Calculations on a surface Ir atom (bonded to 9 Ir, and to O of the adsorbate; level with the adsorbate-free surface's top heavy atom) beside intact adsorbed H2O2 on bare Ir(111) (coverage 0.98 per nm²) with r2SCAN+rVV10 (remark: at best metastable, as a reacted form is lower) yield a min. Ir-Ir bond distance of 2.69 angstrom, a d_max(Ir–Ir) of 2.74 angstrom and an Ir–O bond length to the adsorbate of 2.22 angstrom.